DFT results

| formula | case | method | remark | log10 of the equilibrium site occupancy (fraction of sites) by the intact molecule at 250 °C, neglecting reactions |
|---|---|---|---|---|
| SiOCH, modeled as methylated amorphous SiO₂ with 2.8 Si-CH₃ and 1.4 OH per nm² | (dimethylamino)trimethylsilane adsorbed, 1.45 nm² slab cell, gas phase at 10 Pa | transition-state theory on HSE06-D3(BJ)//r2SCAN+rVV10 | not checked against measurements; one patch of a glass that a learned potential made; the slab may have a lower form | -6.3 |